Task: estimate the r2SCAN result for a (0001)-oriented surface of trigonal CoNi2 (P-3m1, trigonal) (slab: large).
Answer: H2O adsorption energy (r2SCAN) -0.37 eV, NH3 adsorption energy (r2SCAN) -0.70 eV and r2SCAN adsorption energy difference (H2O minus NH3) 0.33 eV

Q: What does HSEsol give for HfZr3Sn4O12 (P1)?
A: The ΔHf is -2.71 eV atom⁻¹.

Task: estimate the r2SCAN result for AcSi (Cmcm).
Answer: bulk modulus K 60 GPa

Task: estimate the r2SCAN result for La4Y2O9 (C2/m).
Answer: atomic volume 15.9 Å3/atom

Q: What does r2SCAN give for cubic Sc4Zr3Pt8 (Pm-3m, cubic)?
A: The calculated density is 11.81 g/cm^3, the energy above the convex hull of competing phases is 193 meV/atom, the cohesive energy of the solid is 6.30 eV atom⁻¹ and the density of states at the Fermi level is 0.63 per eV per atom.

Q: What does r2SCAN+U give for orthorhombic LiMg2NiO4 (Cmce, orthorhombic)?
A: The ΔHf is -2.27 eV atom⁻¹.

Task: estimate the HSE06 result for tetragonal K2NiSnSe4 (I4/mcm, tetragonal).
Answer: calculated band-gap energy 2.29 eV

Task: estimate the PBEsol result for a (11-21)-oriented surface of hexagonal LaNi2Ir3 (P6/mmm, hexagonal) (ISPIN = 1).
Answer: surface energy per unit area 2.26 J m-2

Task: estimate the r2SCAN result for NiHg3 (Fmmm).
Answer: bulk modulus K 74 GPa

Task: estimate the HSE06 result for rhombohedral SnGeO3 (R-3, rhombohedral).
Answer: calculated band-gap energy 2.81 eV

Task: estimate the r2SCAN result for rhombohedral Li4MgO3 (R-3m, rhombohedral).
Answer: self-trapping energy of the hole polaron 0.54 eV and self-trapped hole level depth 1.69 eV

Q: What does r2SCAN+rVV10 give for a (211)-oriented surface of tetragonal Bi2B3Br3 (I4/mcm, tetragonal)?
A: The surface energy per unit area is 0.20 J m-2.

Measurements on Cu2HgSnSe4 (I-42m) find a density of 6.514 g/cm³ (tetragonal, calculated from lattice parameters, X-ray).
Task: estimate the r2SCAN result for stannite Cu2HgSnSe4 (I-42m, tetragonal).
Answer: calculated density 6.41 g/cm^3, energy above the convex hull of competing phases -1 meV/atom, cohesive energy of the solid 3.04 eV atom⁻¹ and density of states at the Fermi level 0.01 per eV per atom

Task: estimate the HSE06 result for Na3AgO (Pm-3m).
Answer: magnetization M 0.00 Bohr magnetons per atom

Task: estimate the r2SCAN result for a (011)-oriented surface of monoclinic MnGa6 (P2_1/m, monoclinic).
Answer: WF 4.26 eV

Task: estimate the r2SCANh result for hexagonal FeCr7N16 (P-6m2, hexagonal).
Answer: calculated density 5.72 g/cm^3

Q: What does r2SCAN+rVV10 give for monoclinic Mo3Ga3Ge2As (C2, monoclinic)?
A: The shear modulus is 125 GPa and the Young's modulus E is 304 GPa.

Q: What does r2SCAN+rVV10, against HSE06's band edges give for the H_{i} defect in rhombohedral ordered Hg0.2Cd0.8Te (R3m, rhombohedral)?
A: The formation energy of H_i⁺ at the VBM is 0.95 eV.

Task: estimate the r2SCAN result for cubic Co16Al15B (Fm-3m, cubic).
Answer: calculated band-gap energy 0.00 eV

Q: What does DD-RSH-CAM give for hexagonal B5O3N3 (P-62m, hexagonal)?
A: The calculated lowest direct band-to-band transition energy minus band gap in DD-RSH-CAM is 0.00 eV.

Q: What does r2SCAN give for a (-111)-oriented surface of triclinic Cd15Be4InS20 (P1, triclinic)?
A: The surface energy per unit area is 0.55 J m-2.

Q: What does r2SCAN+rVV10 give for SnTe3 (P4/mmm)?
A: The calculated density is 6.55 g/cm^3, the energy above the convex hull of competing phases is 60 meV/atom, the cohesive energy of the solid is 2.83 eV atom⁻¹ and the density of states at the Fermi level is 0.44 per eV per atom.

Task: estimate the r2SCAN result for the (21-30) surface of YZrRe3Os (P63mc).
Answer: surface energy per unit area 2.62 J m-2

Q: What does HSE06 give for rhombohedral ordered Ba3.5Sr0.5Pb3TiO12 (R3, rhombohedral)?
A: The ΔHf is -2.05 eV atom⁻¹.